{"formula": "monoclinic Sn2SiGe7", "sg": "Cm", "case": "neutral Sn vacancy defect (next to 3 Ge and 1 Si), 30-atom simulation cell, with respect to the elemental phases", "xc": "rVV10", "remark": "doubtful: it includes the strain energy of another functional's geometry", "formation energy [eV]": 1.41}
{"formula": "rhombohedral Sb2Se3", "sg": "R-3m", "case": "neutral H interstitial defect, supercell of 35 atoms", "xc": "PBE+D3", "remark": "doubtful: the k-points may have missed a band edge, or a crossing of bands", "computed widest gap near the Fermi level [eV]": 0.212, "measured": "undoped Sb2Se3 (orthorhombic, Pnma): band gap = 1.2 eV"}
{"formula": "trigonal H2Cd2O2BrCl", "sg": "P3m1", "case": "(11-20) slab, 7.4 Å thick film", "xc": "SevenNet-0+D3(BJ) (machine-learned potential)", "surface energy [J/m²]": 0.47}
{"formula": "hexagonal lithium gold phosphide Li2AuP", "sg": "P6_3/mmc", "xc": "PET-OMat-S (machine-learned potential)", "remark": "without LO-TO splitting", "highest zone-center phonon [cm⁻¹]": 421}
{"formula": "delta3-MoN", "case": "Sb-for-Mo substitution (site 2 of 2), sublattice concentration 1/16", "xc": "PBEsol", "lattice constant a [Å]": 5.715, "lattice constant c [Å]": 5.707, "mean distance from the doped site to its 6 nearest neighbours [Å]": 2.351, "change in volume per atom [%]": 2.669}
{"formula": "trigonal Ge3C", "sg": "P3m1", "xc": "GFN1-xTB (tight binding)", "density of states within about 0.4 eV of the Fermi level [states/eV per atom]": 0.109}
{"formula": "TiNbCN", "sg": "P-1", "case": "neutral Ti-on-Nb antisite, 32-atom cell", "xc": "r2SCAN", "density of states within about 0.4 eV of the Fermi level [states/eV per atom]": 0.339}
{"formula": "quartz (SiO2)", "sg": "P3_221", "case": "(0001) slab, 9.1 Å thick film", "xc": "PBE", "remark": "doubtful: it includes the strain energy of another functional's geometry", "surface energy [J/m²]": 2.19, "measured": "SiO2 (quartz, P3121): mean surface energy = 0.78 J/m² (powder)"}
{"formula": "gamma-Ni", "case": "Fe on a lattice site, sublattice concentration 1/27", "xc": "PBEsol", "lattice constant a [Å]": 3.465, "mean distance from the doped site to its 12 nearest neighbours [Å]": 2.444, "change in volume per atom [%]": 0.268}
{"formula": "Sb2SeTe2", "sg": "R3m", "case": "sheet, 2 layers", "xc": "vdW-DF-C09", "remark": "doubtful", "electron affinity [eV]": 5.21}
{"formula": "rutile VO2", "sg": "P42/mnm", "case": "(001) surface, 4.3 Å film", "xc": "PBE", "work function [eV]": 4.94, "measured": "VO2 (P21/c): work function = 4.81 eV"}
{"formula": "hexagonal tin germanide SnGe", "sg": "P6_3mc", "case": "P-for-Ge substitution, sublattice concentration 1/18", "xc": "PBEsol", "remark": "doubtful", "density of states within about 0.4 eV of the Fermi level [states/eV per atom]": 0.148}